Computed values

HISS predicts that Zn on Ga's site in InGaZnO4 [P2/m] (with its cations ordered, net spin 2 μB at charge +1 and 1 μB at charge 0, in a metastable form at charge +1) (remark: such values missed their lab check) has an effective phonon frequency ħΩ for charge state +1 in the +1/0 configuration coordinate diagram of 25 meV, a Franck–Condon energy E$_{FC}$ in final charge state 0, from the ground-state geometry of initial charge state +1 of 1.36 eV, a Huang–Rhys factor in charge state 0, starting from the geometry of charge state +1 of 41, an effective phonon frequency ħΩ for charge state 0 in the +1/0 configuration coordinate diagram of 30 meV and a photoluminescence linewidth at 0 K for recombination of a conduction-band electron with the defect in charge state +1 of 0.51 eV.

transition-state theory on rev-vdW-DF2//r2SCAN+rVV10 predicts that MoCl5 adsorbed on a full inhibitor layer of methanethiol (bound by MeSH + OH* → CH3S* + H2O; 4.5 per nm²) on a-Al$_2$O$_3$ slab with 7.2 surface OH per nm² (1.11 nm² cell, gas at 10 Pa) (remark: not checked against measurements; one patch of a glass that a learned potential made; the slab has a lower form; with estimated vibrations) has a log10 θ$_{eq}$ of the intact molecule at 400 °C, neglecting reactions of -5.5.